compound & symmetry & method & remark & highest optical phonon frequency at Γ [1/cm] \\
\hline
tetragonal NbRh3In2 & P4/mmm & HSE03 & without LO-TO splitting & 225 \\
orthorhombic LuTiNO2 & I2_12_12_1 & MACE-MPA-0 (machine-learned potential) & without LO-TO splitting & 773 \\